DFT results

Within PBEsol ΔSCF on r²SCAN+rVV10 geometries, a C atom (in C6H7; bonded to 3 C, and to Ni of the surface) of reacted Pt(MeCp)Me3 (split into C2H6Pt (on Ni and Si), C6H7 (on Ni and Si) and CH3 (on Si)) on clean NiSi(010) slab (Miller indices referred to the Pnma cell with b shortest) (surface coverage 0.89 nm⁻²) (remark: not checked against measurements; the thin slab distorts; the surface is metastable, as it has a lower form; other products may be lower) is found to have a core-level C 1s binding-energy shift (relative to C bonded to 3 C and Pt in gaseous Pt(MeCp)Me3, after adding the adsorbate-free surface's work function) of -1.29 eV.